Calculations on the (110) facet of D03 Fe3Si (7.8 Å slab) with DFT-PBEsol yield a net moment of 1.42 μB per atom.

With DFT-PBEsol, we obtain for a gallium-on-tin substitution (Ga(Sn)) in HfO6SnSr2 (I4/m) (site fraction 1/4) a calculated widest gap near the Fermi level of 3.847 eV and a calculated gap between filled and empty levels of 0.000 eV.

Calculations on ordered LiBa0.5Sr0.5B3S6 (P1) with PBE0 yield a calculated band gap of 4.63 eV.

With DFT-r2SCAN, we obtain for Li2ZnGe (F-43m) a density of states within about 0.4 eV of the Fermi level of 0.030 states/eV per atom.

Calculations on K6NbSbSe8 (R3) with DFT-PBEsol yield a calculated band gap of 1.43 eV.

With DFT-PBEsol, we obtain for CN5Nb2Zr4 (P3m1) (distant dopant pair) (remark: doubtful) an interaction energy of the pair (negative for attraction) of -0.480 eV.

Calculations on the (11-20) surface of Ga4AlSb5 (R3m) (4.3 Å film) with PBE+D3 yield an electron affinity of 3.56 eV.

Calculations on the (10-10) facet of O6TeW (R-3) (7.3 Å slab) with DFT-PBEsol yield an ionization potential of 7.90 eV.

With DFT-PBEsol, we obtain for HfNbO8TiZr (Pmmm) a largest spin moment on one atom of 0.247 μB.

Calculations on AlMo3C2N2 (P-3m1) with DFT-PBEsol yield a density of states within about 0.4 eV of the Fermi level of 0.209 states/eV per atom.

Calculations on the (001) surface of ScAg2 (I4/mmm) (13.5 Å film) with DFT (LDA) yield a density of states within about 0.2 eV of the Fermi level of 0.791 states/eV per atom.

Calculations on cubic F2Pb with DFT-PBE yield a bulk modulus of 79 GPa. When it is measured, the bulk modulus is 60.7 GPa (β).

Calculations on the (110) facet of Ge2Si2TaTi (F222) (6.3 Å slab) with DFT-r2SCAN yield a work function of 4.69 eV.

With DFT-PBE, we obtain for Hf2SnSiO8 (I-4m2) a mean electronic relative permittivity of 4.308, a long-wavelength refractive index (mean over directions) of 2.076 and a birefringence (extraordinary less ordinary index) of 0.132.

With PET-OMat-S (machine-learned potential), we obtain for a neutral nitrogen vacancy (V(N)) (next to 2 Nb and 4 Ta) in N3Nb2Ta (Amm2) (30-atom cell, chemical potentials of the pure elements) a defect formation energy of 3.88 eV.

Calculations on a neutral nitrogen vacancy (V(N)) (next to 1 In, 4 Sc and 1 Y) in InN8Sc6Y (Cmmm) (32 atoms per supercell) with DFT-r2SCAN yield a calculated gap between filled and empty levels of 0.000 eV.